Calculated properties

At the DFT (r2SCAN) level, TaWCrN3 in P3m1, no. 156 (remark: doubtful) shows a spin polarisation near the Fermi level of 10.42 %.

According to PBE+U, Sc2MoN2O2 in P-6m2, no. 187 (at 2.5 GPa) (remark: doubtful) has a spin polarisation near the Fermi level of -5.68 %.

According to DFT-PBEsol, La2ZnVO6 in P4/mmm, no. 123 (fixed Nd2ZnVO6 cell) has a spin polarisation near the Fermi level of 74.07 % and a maximum site-projected spin moment of 0.759 μ_B.

According to DFT-PBEsol, Li2NiCuO4 in Imma, no. 74 (remark: doubtful) has a spin polarisation near the Fermi level of 36.70 %.

At the DFT-PBEsol level, stage-1 EuC6 shows a spin polarisation near the Fermi level of 40.13 % and a maximum site-projected spin moment of 6.652 μ_B.

According to WC, cubic SrRuO3 in Pm-3m has a spin polarisation near the Fermi level of 9.06 %.

According to DFT-PBEsol, CdCo2O3 in P3m1, no. 156 (at 16 GPa) (remark: doubtful) has a spin polarisation near the Fermi level of -47.43 %.

According to DFT-PBE, CaCoSO in Cmcm, no. 63 (remark: doubtful) has a spin polarisation near the Fermi level of -33.57 %.

According to revPBE, Ba2Mn3As2O2 in I-4m2 (-2% uniaxial strain along [110]) (remark: doubtful) has a spin polarisation near the Fermi level of -52.30 %.

According to DFT-PBE, CoNi3O4 in Cmmm has a spin polarisation near the Fermi level of -33.42 % and a maximum site-projected spin moment of 2.476 μ_B.

At the SCAN level, MnAuAl4 in I422 (remark: doubtful) shows a spin polarisation near the Fermi level of 12.39 %.

According to DFT (r2SCAN), a nanosheet of VSnSe4 (+1.6% in-plane biaxial strain) (remark: doubtful) has a spin polarisation near the Fermi level of 60.72 % and a maximum site-projected spin moment of 1.249 μ_B.

According to DFT-PBEsol, Ti3VO6 in R3, no. 146 (+2.25% strain along [11-20], no Poisson relaxation) (remark: doubtful: the average over energy may be far from the value at the Fermi level itself, and can even change the other way) has a spin polarisation near the Fermi level of -44.55 %.

According to DFT (r2SCAN), Li8VO6 in R-3, no. 148 (remark: doubtful) has a spin polarisation near the Fermi level of 100 %.

At the DFT-PBE level, HfRuTi2O8 in P2, no. 3 (fixed HfZrTi2O8 cell) (remark: doubtful: the average over energy may be far from the value at the Fermi level itself, and can even change the other way) shows a spin polarisation near the Fermi level of -82.37 %.

According to DFT (LDA), CoRuPt2Ni4 in Pmmm has a spin polarisation near the Fermi level of -27.19 % and a maximum site-projected spin moment of 1.529 μ_B.

At the LDA (VWN) level, Ni6InSn in P4/mmm, no. 123 shows a spin polarisation near the Fermi level of -15.76 % and a maximum site-projected spin moment of 0.074 μ_B.

According to DFT (r2SCAN), VSi3 in Pm-3n, no. 223 (remark: doubtful) has a spin polarisation near the Fermi level of -61.49 %.

According to r2SCAN+D4, hexagonal ErSi2 has a spin polarisation near the Fermi level of -58.08 % and a maximum site-projected spin moment of 2.724 μ_B.

At the optB86b-vdW level, V3PdHg8 in P4/mmm, no. 123 (fixed V3PdZn8 cell) shows a spin polarisation near the Fermi level of 5.29 % and a maximum site-projected spin moment of 1.544 μ_B.

According to DFT-PBE, MnCoPdNi in Pmmm, no. 47 (-3% biaxial strain parallel to (100)) (remark: doubtful) has a spin polarisation near the Fermi level of -41.88 %.

At the DFT-PBE level, Ta3CrVC5 in R3m, no. 160 shows a spin polarisation near the Fermi level of 9.75 %.

At the DFT-PBE level, ScCr5Sn2C2 in I4/mmm, no. 139 shows a spin polarisation near the Fermi level of -62.66 % and a maximum site-projected spin moment of 1.917 μ_B.

According to DFT-PBEsol, Li4Fe3CoO8 in R-3m, no. 166 (ε_[0001] = +0.5%, uniaxial) has a spin polarisation near the Fermi level of 0.97 % and a maximum site-projected spin moment of 3.583 μ_B.

At the DFT-PBEsol level, a nanosheet of V3SSe2Te3 shows a spin polarisation near the Fermi level of 8.80 % and a maximum site-projected spin moment of 0.976 μ_B.

At the DFT-PBEsol level, KFe2Sb2 in I4/mmm, no. 139 shows a spin polarisation near the Fermi level of 10.93 % and a maximum site-projected spin moment of 2.067 μ_B.

At the DFT (r2SCAN) level, Fe2Co3Pt3 in Fmmm (on the lattice of Fe2Co3Ni3) (remark: doubtful) shows a spin polarisation near the Fermi level of -51.25 %.

At the DFT-PBEsol level, a nanosheet of VS2 (+1.2% in-plane biaxial strain) shows a spin polarisation near the Fermi level of 0.88 %, a strain energy per atom of 2.575 meV/atom and an average in-plane stress (tensile positive) of 1.312 N/m.

At the DFT-PBE level, ZnCo2Ge in Fm-3m, no. 225 (remark: doubtful) shows a spin polarisation near the Fermi level of 15.21 %.

According to DFT-PBEsol, La2CoHfO6 in P4/mmm (remark: doubtful) has a spin polarisation near the Fermi level of -20.77 % and a maximum site-projected spin moment of 0.458 μ_B.

At the AM05 level, La2CoAlO6 in P4/mmm (remark: doubtful: the k-mesh, or the interpolation on it, may be too coarse) shows a spin polarisation near the Fermi level of -52.15 % and a maximum site-projected spin moment of 0.221 μ_B.

According to DFT-PBEsol, MnSi in P213, no. 198 (fixed MnGe cell) has a spin polarisation near the Fermi level of -34.87 % and a maximum site-projected spin moment of 1.120 μ_B. Experiment gives unstrained MnSi (cubic B20, P213) an ordered moment of 0.4 μB (for Mn, helimagnetic ordered state).